CsO3Br in R3m, (11-20) surface, 12.9 Å film by r²SCAN+D4 => calculated band gap 4.7 eV
PbTe in P63/mmc, (11-20) surface, 11.2 Å film by HSE06 hybrid DFT => calculated band gap 0.3 eV [observed: bulk PbTe (phase not stated): band gap = 0.3 eV (298 K, from conductivity slope or optical absorption edge, not stated which)]
Si2Ge in P43212 by GAM => volume 19 Å3/atom
beta-ytterbium borate, Vac_B^0 defect, 40-atom host supercell, chemical potentials taken from the elemental phases by DFT (PBEsol) => formation energy E_f 10.8 eV
Ta3NbRu2 in Amm2 by DFT-LDA => ΔE_mix vs. I4/mmm Ta2Ru and I4/mmm Nb2Ru -0.989 meV atom⁻¹
TaW2SnS8 in P3m1 by optB88-vdW => density of states within about 0.4 eV of the Fermi energy 0.222 states/eV per atom
stannite Ag2CdSnS4 by DFT-LDA => calculated E_LUMO − E_HOMO 0.046 eV
tetragonal copper cadmium germanium selenide by mBJ => onset of the high-absorption region (α ≥ 10/μm) 1.462 eV, optical reflectivity at a wavelength of 589 nm 23.91 %, index of refraction at 589 nm 2.631, imaginary part of the refractive index at 589 nm 0.804, index of refraction at 193 nm 2.180, imaginary part of the refractive index at 193 nm 1.699